{"formula": "orthorhombic TaWMo2S8", "sg": "Pmm2", "xc": "rSCAN", "density of states within about 0.4 eV of the Fermi level [states/eV per atom]": 0.220}